Relaxed structures from a DFT study of interstitial O near the interface of Al2O3 on Ga-terminated GaAs(001)

They can include metastable forms and reference structures, such as a clean host or a free molecule. Learned potentials proposed many of the starting structures, and made any amorphous part.

A periodic cell (Al56As48Ga56H2O96), relaxed in r2SCAN:
258
Lattice="11.3358 0 0 0 11.3358 0 -0.0466 0.1965 31.2178" pbc="T T T"
Ga 8.621 8.715 0.139
O 1.705 4.035 0.232
Ga 2.542 8.994 0.15
Ga 0.096 0.02 0.315
Ga 8.171 2.738 0.267
Ga 5.779 5.478 0.362
Ga 5.254 0.462 0.484
Ga 2.857 2.907 0.995
As 1.069 7.418 1.256
As 9.828 4.279 1.387
As 7.062 7.248 1.498
As 4.102 10.044 1.716
As 9.901 10.049 1.717
O 2.422 6.462 1.801
As 7.01 1.385 1.857
As 1.349 1.332 1.951
As 4.475 4.29 2.009
Ga 8.466 5.709 2.927
Ga 11.236 2.959 3.013
Ga 5.616 8.573 3.017
Ga 11.246 8.543 3.109
Ga 8.478 11.338 3.21
Ga 2.972 5.639 3.319
Ga 2.797 11.329 3.317
Ga 5.79 2.843 3.358
As 9.873 1.532 4.524
As 1.339 4.296 4.531
As 9.85 7.082 4.479
As 7.016 9.928 4.548
As 4.228 1.462 4.65
As 7.166 4.383 4.591
As 4.279 7.215 4.597
As 1.351 9.887 4.606
Ga 11.288 0.069 5.935
Ga 8.456 8.508 5.94
Ga 2.764 2.894 5.992
Ga 8.509 2.918 6.002
Ga 11.288 5.728 5.953
Ga 5.681 5.761 5.979
Ga 2.806 8.548 6.027
Ga 5.647 11.371 6.017
As 9.873 9.972 7.337
As 1.364 1.455 7.395
As 7.064 1.496 7.386
As 4.22 4.334 7.355
As 9.906 4.32 7.414
As 1.368 7.132 7.395
As 7.065 7.142 7.428
As 4.214 9.975 7.423
Ga 8.482 0.058 8.77
Ga 5.619 2.907 8.789
Ga 11.294 2.882 8.811
Ga 2.811 5.735 8.79
Ga 8.473 5.714 8.828
Ga 5.632 8.564 8.827
Ga 11.293 8.584 8.793
Ga 2.79 11.39 8.824
As 4.216 1.481 10.206
As 9.873 1.456 10.223
As 1.389 4.312 10.172
As 7.033 4.307 10.236
As 4.194 7.167 10.231
As 9.87 7.168 10.208
As 7.069 10.001 10.191
As 1.374 9.979 10.251
Ga 8.422 2.84 11.641
Ga 2.77 2.894 11.586
Ga -0.014 5.748 11.564
Ga 5.625 5.767 11.634
Ga 8.453 8.587 11.627
Ga 5.656 11.4 11.607
Ga 11.301 0.076 11.668
Ga 2.79 8.568 11.698
As 9.908 4.299 12.925
As 4.16 4.328 12.962
As 7.005 1.44 13.113
As 1.39 1.52 13.06
As 1.342 7.109 13.066
As 6.996 7.24 13.053
As 4.27 10.019 13.053
As 9.887 9.962 13.065
Ga 8.498 5.746 14.24
Ga 2.899 0.152 14.437
Ga 5.499 2.931 14.405
Ga 11.285 2.972 14.441
Ga 2.789 5.682 14.453
Ga -0.019 8.574 14.505
Ga 8.441 11.3 14.506
Ga 5.553 8.591 14.607
As 6.998 4.433 15.569
As 9.876 1.484 15.799
As 9.834 7.035 15.819
As 1.589 9.964 15.775
As 4.006 7.171 15.902
As 4.123 1.641 15.988
As 1.359 4.308 15.956
As 7.089 9.946 16.093
Ga 8.228 2.89 16.881
Ga 0.228 0.19 16.964
Ga 5.626 5.8 17.043
Ga 5.816 0.396 17.218
Ga 0.162 5.978 17.313
Ga 8.207 8.012 17.338
Ga 2.378 2.721 17.599
Ga 2.645 8.58 17.673
O 6.993 1.784 17.876
O 6.665 7.147 17.944
O 0.901 7.682 17.891
H 5.042 4.727 18.037
O 1.287 1.239 18.181
O 8.701 3.707 18.441
O 11.161 10.41 18.416
O 4.313 8.403 18.63
O 4.781 11.237 18.68
Al 11.103 8.704 18.798
O 11.248 5.094 18.917
O 9.427 8.003 18.852
O 2.818 3.894 18.99
O 2.312 9.987 19.209
Al 7.536 2.444 19.49
Al 5.814 7.627 19.526
Al 1.112 11.295 19.548
Al 10.022 3.885 19.666
Al 4.016 9.76 19.773
Al 5.202 0.799 20.096
O 6.384 3.789 20.074
Al 4.381 4.06 20.066
Al 1.379 4.76 20.113
O 4.912 6.07 20.203
O 6.913 0.768 20.305
O 9.124 2.32 20.301
O 0.333 3.177 20.336
O 1.876 6.611 20.266
O 7.334 6.921 20.394
O 6.067 9.317 20.417
Al 8.874 7.696 20.569
O -0.02 8.61 20.576
O 4.344 2.243 20.678
O 9.041 4.925 20.848
Al 7.228 5.209 20.799
O 10.89 11.294 20.758
O 1.849 0.891 20.994
Al 3.46 6.708 21.025
O 3.824 8.459 21.15
O 8.73 9.378 21.095
Al 7.324 10.511 21.186
O 4.275 11.026 21.174
Al 9.731 1.138 21.342
O 3.077 4.668 21.259
Al 0.572 7.085 21.396
O 0.309 5.302 21.644
Al 10.397 9.812 21.572
Al 0.891 2.218 21.658
Al 3.382 1.196 21.81
O 9.884 7.147 22.034
O 8.558 0.255 22.213
Al 5.007 9.294 22.234
Al 9.989 5.273 22.38
O 6.752 5.224 22.516
O 10.761 1.854 22.611
O 2.157 2.758 22.803
O 6.458 10.344 22.823
O 3.532 6.567 22.899
Al 2.967 4.503 23.017
O 1.044 7.697 23.005
O 6.023 7.886 23.014
O 6.665 2.13 23.246
O 9.016 3.868 23.303
Al 5.379 6.201 23.313
O 10.738 9.702 23.306
O 3.976 0.866 23.448
Al 7.224 3.814 23.502
O 4.618 4.391 23.604
O 3.715 9.422 23.595
Al 7.645 0.361 23.738
Al 10.64 7.635 23.807
Al 2.638 7.934 23.783
Al 9.831 2.467 23.991
O 10.627 5.84 24.012
Al 7.124 8.869 24.068
O 1.478 0.706 24.264
Al 5.324 1.641 24.257
Al 3.064 10.913 24.449
O 2.016 4.46 24.545
O 8.229 10.203 24.548
Al 0.363 10.687 24.451
Al 1.531 2.589 24.596
O 8.755 7.82 24.659
O 8.743 1.41 24.827
O 11.149 3.095 24.947
O 1.743 9.705 24.997
O 6.803 4.236 25.148
O 5.278 6.306 25.068
O 6.405 0.511 25.191
Al 4.991 4.475 25.395
Al 10.855 4.815 25.381
O 4.672 2.668 25.501
O 2.309 7.198 25.461
Al 9.462 9.397 25.481
O 10.998 8.187 25.551
O 6.096 8.968 25.601
O 10.584 10.796 25.798
O 3.968 11.418 25.931
Al 2.23 5.475 26.008
Al 1.311 8.479 26.213
O 9.373 5.143 26.309
Al 5.834 7.351 26.335
Al 5.63 10.537 26.345
Al 7.766 1.174 26.403
O 2.02 2.326 26.355
Al 8.947 7.109 26.474
Al 3.696 1.759 26.595
O 3.74 4.879 26.639
Al 7.583 4.593 26.711
O 0.608 5.241 26.722
O 7.324 6.524 26.805
O 7.896 2.802 27.027
O 8.845 8.927 27.072
Al 10.503 11.106 27.525
O 6.644 0.187 27.6
O 4.6 7.25 27.59
Al 0.845 2.328 27.744
O 2.069 9.049 27.725
O 9.042 0.7 27.781
O 6.03 4.555 27.796
O 4.825 9.854 27.821
O 0.661 0.586 27.98
O 10.65 3.178 27.962
O 9.947 6.935 27.958
Al 10.388 5.188 28.064
O 4.362 1.733 28.204
Al 4.48 5.553 28.265
Al 8.992 2.677 28.413
Al 3.727 8.572 28.366
O 10.983 9.719 28.478
O 8.602 4.537 28.724
Al 9.628 8.565 28.73
Al 4.843 11.35 28.725
Al 1.406 10.416 28.85
O 1.849 2.849 29.09
O 2.99 5.407 29.1
O 3.023 11.326 29.208
Al 7.672 11.483 29.206
Al 6.927 4.864 29.296
Al 3.137 1.743 29.512
O 0.066 5.333 29.558
O 8.4 9.875 29.698
Al 1.688 4.577 29.788
O 5.639 6.011 29.764
O 8.266 1.867 29.86
O 3.498 8.555 30.045
O 5.991 11.467 30.069
O 9.688 7.722 30.413
H 10.693 1.101 30.461
O 1.151 10.323 30.631
O 6.918 4.223 30.93
O 3.92 1.955 31.053
Ga 10.778 6.265 31.076

A periodic cell (Al56As48Ga56H2O96), relaxed in r2SCAN:
258
Lattice="11.3358 0 0 0 11.3358 0 -0.0466 0.1965 31.2178" pbc="T T T"
Ga 8.139 2.709 0.245
O 1.824 4.169 0.219
Ga 8.645 8.691 0.154
Ga 2.796 9.042 0.173
Ga 5.753 5.46 0.349
Ga 0.149 11.223 0.317
Ga 5.309 0.564 0.513
O 2.429 7.322 0.538
Ga 2.866 2.908 0.942
As 9.762 4.233 1.394
As 7.042 7.242 1.478
As 1.126 6.823 1.622
As 9.905 10.031 1.733
As 4.151 10.159 1.788
As 1.334 1.345 1.888
As 6.997 1.463 1.919
As 4.353 4.404 2.006
Ga 8.438 5.718 2.925
Ga 11.192 2.921 3.006
Ga 5.6 8.563 3.01
Ga -0.001 8.538 3.052
Ga 2.666 5.684 3.203
Ga 8.455 11.33 3.21
Ga 2.751 0.066 3.338
Ga 5.701 2.949 3.365
As 9.872 7.096 4.432
As 9.831 1.523 4.528
As 4.138 7.199 4.48
As 6.993 9.912 4.541
As 1.284 4.226 4.561
As 7.133 4.421 4.595
As 1.325 9.928 4.603
As 4.211 1.494 4.659
Ga 11.251 0.077 5.944
Ga 11.25 5.718 5.939
Ga 5.584 5.787 5.918
Ga 8.452 8.497 5.914
Ga 5.628 0.037 6.004
Ga 2.738 2.881 6.025
Ga 8.469 2.93 5.995
Ga 2.777 8.562 5.995
As 4.187 4.35 7.349
As 9.842 9.967 7.331
As 1.327 1.45 7.41
As 7.036 1.499 7.377
As 9.868 4.325 7.408
As 1.341 7.137 7.367
As 7.009 7.147 7.375
As 4.187 9.978 7.403
Ga 8.455 0.06 8.765
Ga 5.591 2.917 8.78
Ga 11.261 2.892 8.814
Ga 8.417 5.722 8.802
Ga 2.779 5.752 8.783
Ga 5.611 8.573 8.809
Ga 11.269 8.579 8.782
Ga 2.763 11.381 8.823
As 4.189 1.485 10.194
As 9.847 1.459 10.219
As 1.363 4.323 10.164
As 7.004 4.311 10.229
As 4.174 7.176 10.218
As 9.831 7.168 10.185
As 1.348 9.972 10.246
As 7.042 10.006 10.182
Ga 8.398 2.846 11.638
Ga 2.747 2.901 11.577
Ga 5.6 5.774 11.628
Ga 11.289 5.755 11.555
Ga 8.43 8.592 11.618
Ga 5.632 11.408 11.602
Ga 11.28 0.078 11.664
Ga 2.77 8.57 11.696
As 9.887 4.303 12.921
As 4.139 4.332 12.954
As 6.977 7.244 13.047
As 4.25 10.023 13.047
As 6.985 1.444 13.107
As 1.371 1.524 13.052
As 1.318 7.111 13.058
As 9.867 9.963 13.058
Ga 8.481 5.753 14.241
Ga 2.881 0.157 14.434
Ga 5.482 2.938 14.401
Ga 11.269 2.976 14.439
Ga 2.77 5.686 14.45
Ga 11.3 8.579 14.503
Ga 8.425 11.303 14.503
Ga 5.537 8.597 14.606
As 6.983 4.438 15.567
As 9.863 1.485 15.796
As 9.823 7.038 15.82
As 1.575 9.967 15.771
As 3.99 7.177 15.897
As 4.111 1.644 15.982
As 1.345 4.31 15.954
As 7.077 9.948 16.091
Ga 8.22 2.898 16.879
Ga 0.218 0.192 16.967
Ga 5.614 5.811 17.043
Ga 5.81 0.404 17.215
Ga 0.156 5.984 17.317
Ga 8.203 8.015 17.348
Ga 2.37 2.724 17.602
Ga 2.634 8.589 17.681
O 6.988 1.79 17.871
O 6.659 7.152 17.943
O 0.892 7.689 17.894
H 5.034 4.738 18.034
O 1.279 1.241 18.179
O 8.703 3.711 18.437
O 11.157 10.412 18.42
O 4.311 8.408 18.618
O 4.777 11.248 18.675
Al 11.099 8.708 18.815
O 11.249 5.098 18.918
O 9.423 8.01 18.859
O 2.823 3.897 18.982
O 2.311 9.99 19.202
Al 7.537 2.442 19.49
Al 5.813 7.632 19.532
Al 1.108 11.298 19.552
Al 10.026 3.884 19.664
Al 4.021 9.765 19.765
Al 5.202 0.804 20.096
O 6.386 3.791 20.07
Al 4.377 4.061 20.071
Al 1.378 4.768 20.122
O 4.905 6.073 20.206
O 6.914 0.771 20.301
O 9.131 2.316 20.29
O 0.34 3.182 20.334
O 1.865 6.622 20.275
O 7.335 6.921 20.39
O 6.075 9.325 20.402
Al 8.873 7.698 20.582
O -0.023 8.613 20.591
O 4.343 2.244 20.68
O 9.05 4.924 20.844
Al 7.241 5.208 20.793
O 10.891 11.289 20.763
O 1.85 0.896 20.988
Al 3.453 6.719 21.024
O 3.832 8.466 21.136
O 8.731 9.376 21.115
Al 7.325 10.514 21.189
O 4.276 11.023 21.165
Al 9.735 1.139 21.342
O 3.06 4.669 21.25
Al 0.564 7.087 21.418
Al 10.397 9.816 21.596
Al 0.899 2.226 21.66
O 0.311 5.3 21.657
Al 3.38 1.192 21.813
O 9.886 7.142 22.043
O 8.559 0.258 22.211
Al 4.99 9.309 22.24
Al 9.988 5.268 22.389
O 6.777 5.233 22.51
O 10.769 1.86 22.602
O 2.168 2.753 22.809
O 6.45 10.355 22.824
O 3.529 6.578 22.891
Al 2.967 4.501 23.011
O 1.038 7.691 23.032
O 6.019 7.905 23.011
O 6.667 2.124 23.227
O 9.02 3.863 23.294
Al 5.389 6.21 23.288
O 10.754 9.703 23.328
O 3.983 0.838 23.434
Al 7.228 3.805 23.483
O 4.633 4.416 23.554
O 3.688 9.417 23.594
Al 7.651 0.383 23.744
Al 10.626 7.628 23.833
Al 2.64 7.92 23.797
Al 9.853 2.475 23.987
O 10.62 5.831 24.028
Al 7.102 8.913 24.071
Al 5.325 1.621 24.247
O 1.487 0.697 24.27
O 2.034 4.465 24.547
O 8.238 10.217 24.545
Al 0.38 10.681 24.481
Al 3.078 10.912 24.475
Al 1.552 2.583 24.617
O 8.777 7.833 24.666
O 8.776 1.41 24.819
O 11.166 3.102 24.942
O 5.3 6.303 25.043
O 6.804 4.213 25.132
O 1.751 9.712 25.075
O 6.42 0.549 25.196
Al 4.993 4.464 25.345
O 4.617 2.68 25.419
Al 10.876 4.811 25.401
O 2.334 7.196 25.489
Al 9.453 9.404 25.498
O 11.002 8.159 25.587
O 6.102 9.003 25.612
O 10.595 10.781 25.824
O 3.989 11.432 25.93
Al 2.248 5.463 26.023
Al 1.308 8.452 26.244
O 9.396 5.126 26.341
Al 5.889 7.358 26.287
Al 7.833 1.165 26.405
O 2.023 2.326 26.368
Al 5.652 10.611 26.425
Al 8.986 7.104 26.488
Al 3.731 1.771 26.607
O 3.771 4.862 26.616
Al 7.594 4.575 26.684
O 0.629 5.244 26.737
O 7.357 6.512 26.775
O 7.937 2.805 27.028
O 8.875 8.91 27.093
Al 10.552 11.126 27.542
O 6.864 11.414 27.535
O 4.671 7.196 27.553
O 9.164 0.786 27.807
Al 0.9 2.331 27.795
O 6.073 4.548 27.789
O 2.061 8.955 27.816
O 4.805 9.818 27.784
O 0.719 0.573 28.013
O 10.695 3.183 28.013
O 9.946 6.916 28.002
Al 10.386 5.16 28.104
O 4.39 1.915 28.159
Al 4.51 5.503 28.216
Al 3.741 8.46 28.258
Al 9.027 2.629 28.422
O 10.992 9.732 28.52
O 8.638 4.501 28.801
Al 9.644 8.553 28.753
Al 1.379 10.394 28.916
O 2.965 5.566 29.002
O 1.907 2.898 29.132
Al 7.622 11.431 29.187
Al 6.941 4.831 29.3
Al 4.559 10.609 29.306
O 2.951 11.389 29.311
Al 3.286 1.811 29.443
O 0.085 5.348 29.592
O 8.4 9.829 29.71
Al 1.739 4.648 29.756
O 5.625 5.977 29.752
O 8.226 1.821 29.872
O 3.906 9.03 29.936
O 5.949 11.331 30.117
H 10.806 0.893 30.371
O 9.759 7.709 30.472
O 1.212 10.085 30.71
O 6.874 4.197 30.942
O 3.985 2.01 31.047
Ga 10.741 6.183 31.124

A periodic cell (Al56As48Ga56H2O96), relaxed in r2SCAN:
258
Lattice="11.3358 0 0 0 11.3358 0 -0.0466 0.1965 31.2178" pbc="T T T"
O 1.647 4.146 0.185
Ga 11.29 5.085 0.161
Ga 2.658 8.918 0.235
Ga 8.082 2.739 0.273
Ga 5.82 5.583 0.323
Ga 0.069 11.196 0.33
Ga 5.19 0.531 0.522
O 0.242 6.798 0.646
Ga 2.77 2.922 1.041
As 7.063 7.312 1.523
As 9.722 4.048 1.604
As 9.872 9.942 1.724
As 1.479 7.398 1.753
As 4.129 10.096 1.763
As 1.283 1.312 1.945
As 6.923 1.452 1.892
As 4.347 4.45 1.918
Ga 8.464 5.806 2.936
Ga 5.618 8.592 3.054
Ga 11.18 2.823 3.177
Ga 2.763 5.812 3.169
Ga 11.308 8.644 3.214
Ga 8.456 11.325 3.156
Ga 2.788 0.049 3.331
Ga 5.683 2.99 3.327
As 1.318 4.316 4.507
As 9.872 7.131 4.493
As 4.212 1.533 4.646
As 9.786 1.465 4.613
As 7.135 4.45 4.57
As 4.185 7.239 4.552
As 7 9.963 4.561
As 1.35 10.004 4.696
Ga 5.619 5.8 5.949
Ga 8.442 8.535 5.943
Ga 5.629 0.084 6.008
Ga 11.253 0.102 6.034
Ga 2.741 2.944 5.994
Ga 8.441 2.954 6.003
Ga 11.271 5.74 5.952
Ga 2.786 8.588 6.044
As 1.344 1.516 7.424
As 7.031 1.525 7.405
As 9.873 4.34 7.405
As 4.199 4.367 7.362
As 1.347 7.154 7.397
As 7.022 7.172 7.407
As 4.204 10.015 7.424
As 9.846 9.973 7.38
Ga 2.77 0.084 8.827
Ga 8.458 0.083 8.785
Ga 5.59 2.937 8.802
Ga 11.263 2.924 8.829
Ga 8.436 5.74 8.812
Ga 2.792 5.767 8.795
Ga 5.618 8.599 8.826
Ga 11.275 8.587 8.816
As 4.195 1.503 10.217
As 9.855 1.479 10.232
As 1.371 4.345 10.18
As 7.015 4.33 10.238
As 4.182 7.195 10.23
As 9.841 7.175 10.213
As 7.051 10.023 10.203
As 1.36 9.997 10.253
Ga 5.639 0.085 11.615
Ga 2.749 2.917 11.59
Ga 8.404 2.861 11.646
Ga 5.61 5.79 11.635
Ga 11.3 5.767 11.574
Ga 8.436 8.604 11.632
Ga 11.287 0.093 11.67
Ga 2.778 8.589 11.701
As 9.897 4.31 12.932
As 4.149 4.345 12.962
As 1.378 1.533 13.062
As 6.994 1.455 13.116
As 1.331 7.125 13.067
As 6.985 7.253 13.059
As 4.261 10.031 13.058
As 9.877 9.974 13.065
Ga 8.489 5.759 14.244
Ga 2.888 0.163 14.437
Ga 5.489 2.945 14.406
Ga 11.275 2.981 14.444
Ga 2.778 5.695 14.454
Ga 11.31 8.589 14.505
Ga 8.433 11.31 14.506
Ga 5.547 8.603 14.612
As 6.994 4.439 15.571
As 9.872 1.487 15.8
As 9.837 7.041 15.818
As 1.59 9.966 15.773
As 4.005 7.175 15.905
As 4.124 1.642 15.988
As 1.359 4.308 15.954
As 7.088 9.95 16.095
Ga 8.226 2.894 16.879
Ga 0.228 0.19 16.959
Ga 5.627 5.804 17.046
Ga 5.817 0.396 17.222
Ga 0.167 5.978 17.308
Ga 8.215 8.014 17.339
Ga 2.387 2.714 17.591
Ga 2.657 8.573 17.676
O 6.995 1.782 17.876
O 6.676 7.145 17.945
O 0.91 7.678 17.886
H 5.046 4.729 18.041
O 1.296 1.232 18.173
O 8.708 3.705 18.438
O 11.171 10.405 18.41
O 4.331 8.397 18.632
O 4.791 11.231 18.687
Al 11.113 8.701 18.795
O 11.26 5.089 18.911
O 9.438 8.003 18.85
O 2.836 3.88 18.981
O 2.325 9.974 19.201
Al 7.549 2.433 19.488
Al 5.833 7.621 19.531
Al 1.126 11.285 19.537
Al 10.038 3.875 19.656
Al 4.026 9.751 19.775
Al 5.218 0.786 20.107
O 6.399 3.778 20.073
Al 4.401 4.043 20.058
Al 1.398 4.748 20.1
O 4.938 6.063 20.204
O 6.931 0.754 20.307
O 9.142 2.304 20.285
O 0.352 3.165 20.318
O 1.901 6.598 20.253
O 7.357 6.912 20.393
O 6.089 9.308 20.425
Al 8.897 7.688 20.57
O 0 8.601 20.57
O 4.362 2.23 20.684
O 10.907 11.282 20.75
O 9.062 4.91 20.844
Al 7.25 5.199 20.795
O 1.87 0.873 20.975
Al 3.481 6.696 21.019
O 3.842 8.448 21.149
O 8.755 9.366 21.106
O 3.097 4.653 21.246
Al 7.347 10.499 21.191
O 4.291 11.012 21.181
Al 9.745 1.123 21.33
Al 0.596 7.072 21.382
Al 0.907 2.197 21.634
O 0.335 5.287 21.631
Al 10.426 9.804 21.578
Al 3.39 1.189 21.818
O 9.915 7.131 22.027
O 8.58 0.243 22.215
Al 5.028 9.284 22.233
Al 10.016 5.256 22.373
O 6.78 5.212 22.513
O 10.778 1.845 22.589
O 2.19 2.717 22.779
O 6.484 10.33 22.832
O 3.563 6.547 22.891
Al 3.001 4.466 22.997
O 1.077 7.686 22.988
O 6.047 7.876 23.014
O 6.686 2.107 23.251
O 9.036 3.852 23.295
Al 5.407 6.189 23.304
O 10.771 9.694 23.311
O 3.995 0.842 23.455
Al 7.243 3.794 23.495
O 4.649 4.37 23.586
O 3.735 9.399 23.597
Al 7.677 0.337 23.747
Al 10.679 7.622 23.791
Al 2.669 7.906 23.774
Al 9.849 2.445 23.975
O 10.677 5.823 24
Al 7.146 8.858 24.069
O 1.493 0.671 24.257
Al 5.35 1.608 24.263
O 2.066 4.411 24.527
Al 0.38 10.655 24.495
Al 3.085 10.885 24.453
Al 1.555 2.545 24.577
O 8.792 7.79 24.64
O 8.262 10.175 24.557
O 8.771 1.389 24.825
O 11.184 3.064 24.908
O 1.777 9.689 25.031
O 6.811 4.214 25.139
O 5.307 6.289 25.061
O 6.436 0.484 25.199
Al 5.01 4.453 25.372
Al 10.901 4.774 25.355
O 2.334 7.162 25.448
O 4.684 2.645 25.497
O 11.04 8.177 25.522
Al 9.489 9.358 25.494
O 6.128 8.957 25.614
O 10.599 10.756 25.85
O 3.994 11.393 25.934
Al 2.277 5.434 25.98
O 9.394 5.077 26.241
Al 1.345 8.441 26.22
O 2.02 2.271 26.348
Al 5.879 7.331 26.33
Al 7.785 1.158 26.41
Al 9.013 7.021 26.406
Al 5.651 10.523 26.369
Al 3.701 1.735 26.584
O 3.785 4.859 26.642
Al 7.611 4.564 26.694
O 0.673 5.151 26.699
O 7.376 6.494 26.784
O 7.895 2.791 27.01
O 8.889 8.841 27.077
O 6.611 0.222 27.625
O 4.629 7.227 27.573
Al 10.467 11.049 27.594
Al 0.839 2.232 27.726
O 9.044 0.724 27.78
O 6.116 4.563 27.842
O 10.152 6.842 27.8
O 2.08 8.979 27.759
O 4.83 9.831 27.843
O 10.664 3.106 27.896
O 0.66 0.503 28.026
Al 10.447 5.099 28.04
O 4.295 1.701 28.211
Al 4.594 5.534 28.263
Al 9.005 2.668 28.378
Al 3.756 8.528 28.39
O 10.974 9.651 28.534
Al 9.737 8.357 28.634
O 8.691 4.541 28.684
Al 4.802 11.335 28.725
Al 1.393 10.315 28.914
O 1.826 2.779 29.093
O 3.174 5.281 29.179
Al 7.566 0.311 29.282
Al 7.067 5.003 29.297
O 3.002 11.263 29.27
Al 3.104 1.68 29.536
O 0.134 5.135 29.511
Al 1.784 4.498 29.655
O 5.745 6.125 29.73
O 8.223 1.976 29.847
O 8.298 10.253 29.943
O 5.87 0.286 30.085
O 9.153 7.691 30.116
O 3.521 8.457 30.072
H 10.767 0.964 30.432
O 1.181 10.138 30.713
O 6.997 4.355 30.94
O 3.809 2.003 31.094
Ga 8.501 8.947 31.214
